DFT results

originally adsorbate-free amorphous InGaZnO4 following an uptake of 6.0 HF per nm², 1.16 nm² supercell by r2SCAN+rVV10 (remark: a rebuilt layer, which a real surface needn't reach; from a provisional projection; one patch of a glass that a learned potential made) => mean F-In ICOHP (added F bonded to 1 In and 1 Zn) -4.03 eV, mean F-In bond order ICOBI (added F bonded to 1 In and 1 Zn) 0.39, mean F-Zn ICOHP (added F bonded to 1 In and 1 Zn) -1.02 eV, mean F-Zn bond order ICOBI (added F bonded to 1 In and 1 Zn) 0.12